Simulation summary

DFT-HSE06 predicts that Pb31MoSe32 (I4/mmm) has a theoretical band gap of 0.00 eV.

DFT-HSE06 gives K3ReN3 (P21/c) a theoretical band gap of 2.74 eV.

DFT-r2SCAN gives Cu23Sn6 (Fm-3m) a theoretical band gap of 0.00 eV.

DFT-HSE06 predicts that CdAlSbTe (Pmn21) has a theoretical band gap of 1.83 eV.

DFT-HSE06 gives Mg8Hg3RuS12 (P1) a theoretical band gap of 1.94 eV.

When ZnSnO3 (R3c) is measured, the band gap is 3.4 eV. DFT-HSE06 gives LiNbO3-type ZnSnO3 (R3c) a theoretical band gap of 3.15 eV.

DFT-HSE06 gives ordered GaSb0.5P0.5 (I-42d) a theoretical band gap of 1.62 eV.

DD-r2SCANH with spin-orbit coupling predicts that AgGeSiP3 (Cc) has a theoretical band gap of 0.43 eV.